Computed values

r²SCAN+rVV10 run on Al substituting for Si at the coincidence interface of Pnma NiSi(010) with two sheets of graphene, most stable site, one solute atom per 1.13 nm², matched at 4:21 surface cells, rotated by 12.6°, graphene strained by 2.4% and 1% (remark: an idealized interface, with no sites tried inside the graphene) finished: shortest Al-Ni distance from the solute = 2.44 angstrom, shortest Al-Si distance from the solute = 2.55 angstrom, shortest Al-C distance from the solute = 3.31 angstrom, q_Bader of the Al solute = 1.59 e, Voronoi polyhedral volume of the Al solute atom = 17.9 Å3